{"compound": "ordered HgS0.75Te0.25", "space_group": "#31", "method": "DFT (r2SCAN)", "theoretical density [g/cm3]": 7.555, "mean NN distance [Å]": 2.600, "unit-cell parameter a [Å]": 8.591, "lattice constant b [Å]": 7.449, "unit-cell parameter c [Å]": 7.049, "mean interatomic distance between tellurium and its 4 nearest neighbouring atoms [Å]": 2.817}
{"compound": "Mg2Y3Sn", "space_group": "#164", "method": "DFT (r2SCAN)", "theoretical density [g/cm3]": 4.490, "mean NN distance [Å]": 3.188, "unit-cell parameter a [Å]": 5.323, "unit-cell parameter c [Å]": 6.543, "mean bond length between the Sn site and its 8 nearest neighbours [Å]": 3.251}